Simulation summary

B3LYP-D4/C-PCM with 12 explicit outer waters predicts that aqueous [VOF3(H2O)2] (octahedral, singlet) has a mean bond length from V to F of 1.812 Å, a mean bond length from V to oxo of 1.568 Å, a mean bond length from V to water of 2.158 Å, a number of hydrogen bonds donated to the outer waters of 4 and a number of hydrogen bonds accepted from the outer waters of 4.